Simulation summary

With DD-r²SCANH, we obtain for a neutral Zn interstitial in Be3ZnS2Se2 (Cmm2) (32-atom cell) a computed maximum bandgap in the neighbourhood of the Fermi energy of 2.449 eV and a computed HOMO-LUMO gap of 2.449 eV.